Simulation summary

Q: What does r2SCAN and r2SCAN+rVV10 give for CHF2KO4S2 in P21/c?
A: The static dielectric constant is 4.5.

Q: What does r2SCAN and r2SCAN+rVV10 give for monoclinic PdS₂ (palladium disulfide) in C2/m, #12?
A: The static dielectric constant is 18.1.

Task: estimate the DFT (r2SCAN) result for ZnS2O7 in P-1.
Answer: static dielectric constant 5.8

Task: estimate the DFT (r2SCAN) result for cubic caesium perchlorate.
Answer: static dielectric constant 4.6

Task: estimate the DFT (r2SCAN) result for laurite (ruthenium(IV) sulfide).
Answer: static dielectric constant 17.5

Q: What does DFT (r2SCAN) give for arsenopyrite-type FeAsTe?
A: The static dielectric constant is 30.7.

Task: estimate the DFT (r2SCAN) result for tetragonal PtSe in P4₂/m, #84.
Answer: static dielectric constant 20.1

Q: What does DFT (r2SCAN) give for monoclinic Ti₂Ga₂O₇ in P2₁/c, #14?
A: The static dielectric constant is 10.6.

Task: estimate the DFT (r2SCAN) result for wadsleyite (dimagnesium silicate).
Answer: static dielectric constant 7.6
When Mg2SiO4 (forsterite, Pnma) is measured, the static permittivity is 6.2 (at 1 MHz).

Task: estimate the r2SCAN+rVV10 and HSE06 result for RbAgUSe3 in Cmcm.
Answer: static dielectric constant 11.4

Task: estimate the r2SCAN and r2SCAN+rVV10 result for tetragonal Cs₂PtCl₄ (cesium tetrachloroplatinate(II)) in P4/mmm, #123.
Answer: static dielectric constant 4.5

Q: What does r2SCAN and r2SCAN+rVV10 give for tetragonal GeS₂ (germanium disulphide) in P4₂/nmc, #137?
A: The static dielectric constant is 8.5.